Experiment gives O1 Zn1 (P63mc) a band gap of 3.4 eV (0 K). Within PBEsol-1/2 on O 2p and Zn 3d, O1 Zn1 (shells: O 2p Zn 3d) is found to have a PBEsol-1/2 band gap with O 2p and Zn 3d corrected of 3.40 eV.